Calculations on the (010) surface of Gd2B3C2 (space group #65) (6.8 Å thick) with r2SCAN yield an electronic DOS in a window of about ±0.2 eV centered on the Fermi energy of 0.310 states/eV per atom, a spin polarization P close to the Fermi level of -8.51 % and a maximum atom-resolved spin moment of 6.834 μB.
With PBEsol, we obtain for the (110) surface of CrNiN2 (space group #122) (6.1 Å thick) an electronic DOS in a window of about ±0.2 eV centered on the Fermi energy of 0.600 states/eV per atom, a spin polarization P close to the Fermi level of 4.86 % and a maximum atom-resolved spin moment of 0.278 μB.